{"formula": "Al(CH3)2Cl2_ads → Al(CH3)2Cl_ads + Cl_ads on aluminum-terminated Al3Ti(110)", "xc": "harmonic transition-state theory on RPBE//rev-vdW-DF2", "remark": "an adsorbate has partly split; the saddle is mainly another motion than the bond's breaking", "log10 of the backward rate constant in s⁻¹ (300 °C, per site at unit coverages)": 10.3}
{"formula": "WO2F* → WO2* + F* on the Si-terminated tetragonal WSi2(112) surface", "xc": "harmonic transition-state theory on RPBE//rev-vdW-DF2", "remark": "the surface itself rearranges", "log10 of the backward rate constant in s⁻¹ (300 °C, per site at unit coverages)": 1.8}
{"formula": "SiH(ads) → H(ads) + Si(ads) on Mo(110) at 10.7 nm⁻² O precoverage", "case": "1.12 nm² cell", "xc": "harmonic transition-state theory on RPBE//rev-vdW-DF2", "remark": "the layer rearranges into a lower form than its reference; the layer has a lower arrangement that the search missed; the barrier may be far too high, as the path may not begin at the reactant's lowest pose; the layer rearranges into a higher form than its reference, and a lower one may exist; the saddle is mainly another motion than the bond's breaking", "log10 of the backward rate constant in s⁻¹ (300 °C, per site at unit coverages)": 10.0}
{"formula": "surface reaction SiH2Cl2* → SiHCl2* + H* on the silicon-terminated (111) face of C54-phase TiSi2 at an initial N(CH3)2 coverage of 3.7 per nm²", "case": "1.36 nm² cell", "xc": "harmonic transition-state theory on RPBE//rev-vdW-DF2", "remark": "the layer rearranges into a higher form than its reference, and a lower one may exist", "log10 of the backward rate constant in s⁻¹ (300 °C, per site at unit coverages)": 4.2, "log10 of the reaction probability per collision from the gas (300 °C, if the layer doesn't block it)": -18.1}
{"formula": "reaction Mo((CH3)3CNH)((CH3)3CN)(NH2)* → Mo((CH3)3CNH2)((CH3)3CN)(NH)* on Mo/N-terminated β-Mo2N(001)", "xc": "harmonic transition-state theory on r2SCAN+rVV10//rev-vdW-DF2", "remark": "the same calculation in rev-vdW-DF2 missed its lab check on barriers", "log10 of the backward rate constant in s⁻¹ (300 °C)": 8.2}
{"formula": "reaction Ru(EtCp)2* → Ru(cyclo[C(CHCH3)CHCHCHCH])(EtCp)* + H* on Ru(10-11)", "xc": "harmonic transition-state theory on RPBE//rev-vdW-DF2", "log10 of the backward rate constant in s⁻¹ (300 °C, per site at unit coverages)": -6.1, "log10 of the reaction probability per collision from the gas (300 °C)": -14.2}
{"formula": "the reaction Al(CH3CH(CH2)CH3)2Cl* → Al(CH3CH(CH2)CH3)Cl* + CH3CH(CH2)CH3* on Al-terminated Al3Ta(110)", "xc": "harmonic transition-state theory on optB88-vdW//rev-vdW-DF2", "remark": "the same calculation in rev-vdW-DF2 missed its lab check on barriers", "log10 of the backward rate constant in s⁻¹ (300 °C, per site at unit coverages)": 11.4, "log10 of the reaction probability per collision from the gas (300 °C)": 0.0}
{"formula": "reaction Al(hfac)I2* → AlI2* + hfac* on Al-terminated θ-CuAl2(001)", "case": "hfac: hexafluoroacetylacetonate", "xc": "harmonic transition-state theory on optB88-vdW//rev-vdW-DF2", "remark": "the same calculation in rev-vdW-DF2 missed its lab check on barriers; the surface itself rearranges", "log10 of the backward rate constant in s⁻¹ (300 °C, per site at unit coverages)": 4.6}
{"formula": "the reaction Al(CH3)3* → Al(CH3)2* + CH3* on Al/Ir-terminated IrAl(110)", "xc": "harmonic transition-state theory on optB88-vdW//rev-vdW-DF2", "remark": "the same calculation in rev-vdW-DF2 missed its lab check on barriers; the path may not begin at the reactant's pose; no saddle was found on the path", "log10 of the backward rate constant in s⁻¹ (300 °C, per site at unit coverages)": 11.8, "log10 of the reaction probability per collision from the gas (300 °C)": 0.0}
{"formula": "SiFI(ads) → SiI(ads) + F(ads) on NiSi(111) with mixed Ni/Si termination", "xc": "harmonic transition-state theory on r2SCAN+rVV10//rev-vdW-DF2", "remark": "the same calculation in rev-vdW-DF2 missed its lab check on barriers", "log10 of the backward rate constant in s⁻¹ (300 °C, per site at unit coverages)": -3.8}
{"formula": "dissociation of surface-bound cyclo[CH2CH2CH2CH2CH2] into cyclo[CH2CH2CH2CH2CH]* and H* on CoSi2(111) terminated by Si", "xc": "harmonic transition-state theory on RPBE//rev-vdW-DF2", "log10 of the backward rate constant in s⁻¹ (300 °C, per site at unit coverages)": 3.1, "log10 of the reaction probability per collision from the gas (300 °C)": -16.8}
{"formula": "reaction Co(CH3CH(CH2)CH3)Cl* → Co(CH3C(CH2)CH3)Cl* + H* on Al/Co-terminated CoAl(110)", "xc": "harmonic transition-state theory on RPBE//rev-vdW-DF2", "remark": "the barrier may be too low, as DFT didn't follow the whole path; the saddle is mainly another motion than the bond's breaking", "log10 of the backward rate constant in s⁻¹ (300 °C, per site at unit coverages)": 3.6}
{"formula": "NH2(ads) → NH(ads) + H(ads) on MoSi2(112) (tetragonal, Si termination, N precoverage 9.7 nm⁻²)", "case": "1.24 nm² cell", "xc": "harmonic transition-state theory on rev-vdW-DF2", "remark": "this method missed its lab check on clean surfaces' barriers; the surface itself rearranges; the layer rearranges into a lower form than its reference; the layer has a lower arrangement that the search missed; the barrier may be too high, as the path starts above the reactants' lowest state; may include a further rebuilding of the surface; the barrier may be too low, as DFT didn't follow the whole path", "log10 of the backward rate constant in s⁻¹ (300 °C, per site at unit coverages)": -7.3}
{"formula": "NbCl2_ads → NbCl_ads + Cl_ads on silicon-terminated NbSi2(10-12)", "xc": "harmonic transition-state theory on RPBE//rev-vdW-DF2", "remark": "the saddle has no imaginary mode on a rigid slab", "log10 of the backward rate constant in s⁻¹ (300 °C, per site at unit coverages)": 6.5}
{"formula": "SiH2Cl2* → SiH2Cl* + Cl* on Rh(111)", "xc": "harmonic transition-state theory on r2SCAN+rVV10//rev-vdW-DF2", "remark": "the same calculation in rev-vdW-DF2 missed its lab check on barriers; it probably has a faster way to split; only an estimate, as no saddle converged; the slab's lower magnetic state isn't used; a reactant or product has no intact minimum", "log10 of the backward rate constant in s⁻¹ (300 °C, per site at unit coverages)": -2.8}
{"formula": "CNH* → NH* + C* on Si-terminated TaSi2(10-12)", "xc": "harmonic transition-state theory on rev-vdW-DF2", "remark": "this method missed its lab check on barriers; the surface itself rearranges; the barrier may be far too high, as the path may not begin at the reactant's lowest pose", "log10 of the backward rate constant in s⁻¹ (300 °C, per site at unit coverages)": -1.2}
{"formula": "reaction AlH3I* + Cu* → AlH2I* + CuH* on Cu(111)", "xc": "harmonic transition-state theory on r2SCAN+rVV10//rev-vdW-DF2", "remark": "the same calculation in rev-vdW-DF2 missed its lab check on barriers", "log10 of the backward rate constant in s⁻¹ (300 °C, per site at unit coverages)": 11.1}
{"formula": "Al(acac)I2* → Al(acac)I* + I* on the Al/Rh-terminated RhAl(110) surface", "case": "acac: acetylacetonate", "xc": "harmonic transition-state theory on RPBE//rev-vdW-DF2", "remark": "a pose with a barely broken bond is lower; the barrier may be too low, as DFT didn't follow the whole path", "log10 of the backward rate constant in s⁻¹ (300 °C, per site at unit coverages)": 12.1}
{"formula": "the reaction CH3C(O)CHC(CH2)O* → CH3CCHC(CH2)O* + O* on Co/Si-terminated CoSi(100) precovered with 15.4 Si per nm²", "case": "1.17 nm² cell", "xc": "harmonic transition-state theory on rev-vdW-DF2", "remark": "this method missed its lab check on clean surfaces' barriers; the surface itself rearranges; the layer rearranges into a higher form than its reference, and a lower one may exist", "log10 of the backward rate constant in s⁻¹ (300 °C, per site at unit coverages)": -0.9}
{"formula": "SiI3OC(CH3)(CHC(CH3)(O))_ads → acac_ads + SiI3_ads on PtSi(011) (Si termination, b < a < c)", "case": "acac: acetylacetonate", "xc": "harmonic transition-state theory on rev-vdW-DF2", "remark": "this method missed its lab check on barriers; a pose with a barely broken bond is lower; only an estimate, as no saddle converged", "log10 of the backward rate constant in s⁻¹ (300 °C, per site at unit coverages)": 0.1}